HISS+SOC run on GaAl4N2P3 (space group I-4m2), +1.6% biaxial strain in the (001) plane, other dimensions held finished: calculated bandgap = 1.08 eV
DFT (r2SCAN) run on KLuO2 (space group R-3m) finished: calculated bandgap = 4.24 eV